{"formula": "amorphous In-Ga-Zn oxide (In:Ga:Zn = 5:1:6)", "case": "Zn atom (bonded to 4 O at 1.92 to 2.02 Å), defect-free, quenched sample 2", "xc": "LAK on r²SCAN geometries", "remark": "such values missed their lab check; a learned potential made the glass", "⁶⁷Zn quadrupolar coupling constant C_Q [MHz]": -15.6}
{"formula": "gaseous LaFCl2", "case": "name: dichlorofluorolanthanum", "xc": "ωB97M-V//ωB97X-D3(BJ)", "remark": "not checked against measurements", "IP_ad [eV]": 9.98, "E(neutral) − E(anion) with both at the neutral equilibrium geometry [eV]": 1.03, "AEA [eV]": 1.10, "anion vertical detachment energy [eV]": 1.28}